amorphous In-Ga oxide (In:Ga = 1:5), Ga atom (bonded to 4 O; 3.77 Å from the defect) at interstitial H (charge -1; as H on metal; nearest metals In at 1.8 Å, Ga at 2.5 Å, Ga at 2.7 Å, Ga at 2.9 Å and Ga at 3.0 Å) | LAK on r²SCAN geometries (remark: such values missed their lab check; a learned potential made the glass; usually not the lowest form at this charge) | nuclear quadrupole coupling constant C_Q of ⁷¹Ga: -15.5 MHz
amorphous gallium-zinc oxide (5:1 Ga:Zn), Ga atom (bonded to 5 O; to 6 O without the defect; 2.44 Å from the defect) at an O vacancy with one H 4.0 Å away (charge +1; as H on metal; the missing O was bonded to 3 Ga; the metals nearest to the vacant site are Ga at 1.7 Å, Ga at 2.1 Å, Ga at 2.4 Å, Ga at 3.0 Å and Ga at 3.4 Å) | HSE06 on r²SCAN geometries (remark: such values missed their lab check; a learned potential made the glass; includes a lasting rearrangement of the glass) | nuclear quadrupole coupling constant C_Q of ⁷¹Ga: 13.1 MHz
Ga2O3 (amorphous), Ga atom (bonded to 4 O; 2.84 Å from the defect) at interstitial H (charge -1; as a hydroxyl; nearest metals Ga at 2.4 Å, Ga at 2.6 Å, Ga at 2.8 Å, Ga at 2.8 Å and Ga at 2.9 Å) | HSE06 on r²SCAN geometries (remark: such values missed their lab check; a learned potential made the glass; metals trap two of the electrons; the sign means little, as η is near 1) | nuclear quadrupole coupling constant C_Q of ⁷¹Ga: 19.1 MHz
amorphous gallium-zinc oxide (2:1 Ga:Zn), Ga atom (bonded to 4 O; 2.88 Å from the defect) at interstitial H (charge -1; as H on metal; nearest metals Ga at 1.5 Å, Zn at 2.4 Å, Ga at 2.5 Å, Ga at 2.9 Å and Ga at 3.3 Å) | LAK on r²SCAN geometries (remark: such values missed their lab check; a learned potential made the glass; usually not the lowest form at this charge) | nuclear quadrupole coupling constant C_Q of ⁷¹Ga: 15.9 MHz